Formula & Space group & Method & Result \\
\hline
Sc5Cu2Sb & I4/mcm & r²SCAN & Sc 3d electron count per atom (filled states) 1.9; occupied Sc 3d band center relative to the Fermi level -1.41 eV; Cu 3d electron count per atom (filled states) 9.6; occupied Cu 3d band center relative to the Fermi level -3.38 eV; Sb 5s electron count per atom (filled states) 1.6; occupied Sb 5s band center relative to the Fermi level -10.10 eV \\
C14H8N2O9Ru3 & #2 & r2SCAN+rVV10 & N 2p electron count per atom (filled states) 3.3; barycentre of the filled part of the N 2p band referenced to the valence band edge E_v -5.38 eV; H 1s electron count per atom (filled states) 0.7; barycentre of the filled part of the H 1s band referenced to the valence band edge E_v -5.46 eV; Ru 4d electron count per atom (filled states) 7.0; barycentre of the filled part of the Ru 4d band referenced to the valence band edge E_v -2.91 eV \\
ordered KTe0.5Se0.5 & #62 & r2SCAN+rVV10 & Se 4p electron count per atom (filled states) 4.9; barycentre of the filled part of the Se 4p band referenced to the valence band edge E_v -1.90 eV \\
Rb3P2Cl9 & P-3m1 & r2SCAN+rVV10 & Rb 4p electron count per atom (filled states) 6.0; barycentre of the filled part of the Rb 4p band referenced to the valence band edge E_v -10.41 eV; P 3p electron count per atom (filled states) 2.3; Cl 3p electron count per atom (filled states) 5.4; barycentre of the filled part of the Cl 3p band referenced to the valence band edge E_v -3.34 eV \\
C16H9NO6 & #7 & r2SCAN+rVV10 & N 2p electron count per atom (filled states) 1.9; barycentre of the filled part of the N 2p band referenced to the valence band edge E_v -8.39 eV \\
CsCuMn2I8 & #147 & r2SCAN+U+rVV10 & I 5p electron count per atom (filled states) 5.4; occupied I 5p band center relative to the Fermi level -1.79 eV \\
Pd2PtZn6 & #15 & r²SCAN & Pd 4d electron count per atom (filled states) 9.6; occupied Pd 4d band center relative to the Fermi level -3.55 eV; Pt 5d electron count per atom (filled states) 9.4; occupied Pt 5d band center relative to the Fermi level -3.74 eV; Zn 3d electron count per atom (filled states) 10; occupied Zn 3d band center relative to the Fermi level -7.76 eV \\
LaYNi2Ga2 & #164 & r²SCAN & Ni 3d electron count per atom (filled states) 8.8; occupied Ni 3d band center relative to the Fermi level -1.79 eV; Ga 4s electron count per atom (filled states) 1.2; occupied Ga 4s band center relative to the Fermi level -6.52 eV; Ga 4p electron count per atom (filled states) 2.4; occupied Ga 4p band center relative to the Fermi level -2.13 eV \\
NaLiTeCl6 & #163 & r2SCAN+rVV10 & Te 5s electron count per atom (filled states) 2.0; barycentre of the filled part of the Te 5s band referenced to the valence band edge E_v -10.26 eV; Te 5p electron count per atom (filled states) 2.6; Cl 3p electron count per atom (filled states) 5.5; barycentre of the filled part of the Cl 3p band referenced to the valence band edge E_v -1.87 eV \\
BaSnP2Se8 & #147 & r2SCAN+rVV10 & Se 4p electron count per atom (filled states) 4.5; barycentre of the filled part of the Se 4p band referenced to the valence band edge E_v -2.42 eV \\
Mg2P2Se6 & #148 & r2SCAN+rVV10 & P 3p electron count per atom (filled states) 3.0; Se 4p electron count per atom (filled states) 4.7; barycentre of the filled part of the Se 4p band referenced to the valence band edge E_v -2.14 eV \\
Na2BaNpF8 & #119 & r2SCAN+U & Ba 5p electron count per atom (filled states) 5.9; barycentre of the filled part of the Ba 5p band referenced to the valence band edge E_v -9.92 eV; Np 6d electron count per atom (filled states) 1.1; barycentre of the filled part of the Np 6d band referenced to the valence band edge E_v -4.13 eV; Np 5f electron count per atom (filled states) 3.6; barycentre of the filled part of the Np 5f band referenced to the valence band edge E_v -0.62 eV \\